First-principles data

At the transition-state theory on optB88-vdW//r²SCAN+rVV10 (no better than guessing on published processes) level, the initial uptake of tetrakis(dimethylamido)hafnium after the inhibitor aniline (100 Pa; a layer with a one-molecule gap in each cell wherever it stays) on bare W(110) versus β-Si3N4(0001) with 6.0 OH and 6.0 NH per nm² (precursor at 10 Pa) (remark: r2SCAN+rVV10 missed its lab check on sticking probabilities; first steps on ideal surfaces, not a film's selectivity; the slab has a lower form; this approach missed its lab check on selectivity; uptake on W(110) may be too high) shows a log₁₀(r(W(110))/r(hydroxylated Si₃N₄)), T = 150 °C of 0.0, a log₁₀(r(W(110))/r(hydroxylated Si₃N₄)), T = 250 °C of 0.0 and a log₁₀(r(W(110))/r(hydroxylated Si₃N₄)), T = 350 °C of 0.0.